LAK + Landauer transport run on fcc Cu Σ3(111)[1-10] symmetric tilt GB (coherent twin) with Mg solute, substitutional at Cu site, 3.01 solute atoms/nm² (remark: the same calculation in r2SCAN missed its lab check on pure metals' clean boundaries; the solute hardly binds there; the solute's site lies off the boundary plane; may not be converged) finished: RA_doped − RA_clean = 0.0159 fΩ m², specific resistance (resistance × area) = 0.0416 fΩ m², electron reflection coefficient R (mean) = 4.43 %, Landauer conductance per unit cross-sectional area = 1.066 ×10¹⁵ S/m²
LAK + Landauer transport run on Cu at the Σ9 symmetric tilt GB in bcc W with boundary plane (114) and tilt axis [1-10], substitutional at W site, 1.17 solute atoms/nm² (remark: the same calculation in r2SCAN missed its lab check on pure metals' clean boundaries; the functionals differ widely on the added resistance; may not be converged) finished: RA_doped − RA_clean = 0.070 fΩ m², specific resistance (resistance × area) = 1.61 fΩ m², electron reflection coefficient R (mean) = 55.2 %, Landauer conductance per unit cross-sectional area = 0.3431 ×10¹⁵ S/m²
r2SCAN + Landauer transport run on Si-doped Σ9 (114)[1-10] symmetric tilt grain boundary in fcc Rh, substitutional at Rh site, 0.82 solute atoms/nm² (remark: this method missed its lab check on pure metals' clean boundaries; may not be converged) finished: RA_doped − RA_clean = 0.013 fΩ m², specific resistance (resistance × area) = 0.423 fΩ m², electron reflection coefficient R (mean) = 50.1 %, Landauer conductance per unit cross-sectional area = 1.185 ×10¹⁵ S/m²
LDA + Landauer transport run on Co substituting for Si at the Σ9 (221)[1-10] symmetric tilt grain boundary in fluorite CoSi2, 2.36 solute atoms per nm² (remark: the same calculation in r2SCAN missed its lab check on pure metals' clean boundaries; a lower, rearranged form isn't counted; what a magnetic solute adds depends strongly on the functional; the functionals differ on the solute's moment; may not be converged; its magnetic state is unsure) finished: RA_doped − RA_clean = 0.78 fΩ m², specific resistance (resistance × area) = 2.65 fΩ m², electron reflection coefficient R (mean) = 68.6 %, Landauer conductance per unit cross-sectional area = 0.2586 ×10¹⁵ S/m²
r2SCAN + Landauer transport run on Sn substituting for Cu at the Σ5 (310)[001] symmetric tilt grain boundary in θ-CuAl2, 1.1 solute atoms per nm² (remark: this method missed its lab check on pure metals' clean boundaries; may include another fault beside the boundary; may not be converged) finished: RA_doped − RA_clean = 0.081 fΩ m², specific resistance (resistance × area) = 0.583 fΩ m², electron reflection coefficient R (mean) = 35.1 %, Landauer conductance per unit cross-sectional area = 0.6015 ×10¹⁵ S/m²
PBEsol + Landauer transport run on Sn at the Σ5 CSL twist boundary on the (001) plane of fcc Ir, substitutional at Ir site, 2.71 solute atoms/nm² (remark: the same calculation in r2SCAN missed its lab check on pure metals' clean boundaries; may not be converged) finished: RA_doped − RA_clean = 0.294 fΩ m², specific resistance (resistance × area) = 0.894 fΩ m², electron reflection coefficient R (mean) = 64.6 %, Landauer conductance per unit cross-sectional area = 0.7222 ×10¹⁵ S/m²
LAK + Landauer transport run on W substituting for Ni at the Σ3 (111)[1-10] symmetric tilt grain boundary in CsCl-type NiAl, 3.52 solute atoms per nm² (remark: the same calculation in r2SCAN missed its lab check on pure metals' clean boundaries; may not be converged) finished: RA_doped − RA_clean = 0.586 fΩ m², specific resistance (resistance × area) = 1.30 fΩ m², electron reflection coefficient R (mean) = 58.4 %, Landauer conductance per unit cross-sectional area = 0.4482 ×10¹⁵ S/m²
PBEsol + Landauer transport run on Ag impurity at the hcp Ru (11-24)[1-100] symmetric tilt GB, substitutional at Ru site, 1.55 solute atoms/nm² (remark: the same calculation in r2SCAN missed its lab check on pure metals' clean boundaries; may not be converged) finished: RA_doped − RA_clean = -0.059 fΩ m², specific resistance (resistance × area) = 0.683 fΩ m², electron reflection coefficient R (mean) = 54.5 %, Landauer conductance per unit cross-sectional area = 0.7984 ×10¹⁵ S/m²
LAK + Landauer transport run on W replacing Si at the (113) twin boundary of C54-type TiSi2, 2.79 solutes/nm², a < b < c setting (remark: the same calculation in r2SCAN missed its lab check on pure metals' clean boundaries; may not be converged) finished: RA_doped − RA_clean = 0.040 fΩ m², specific resistance (resistance × area) = 1.70 fΩ m², electron reflection coefficient R (mean) = 50.7 %, Landauer conductance per unit cross-sectional area = 0.2976 ×10¹⁵ S/m²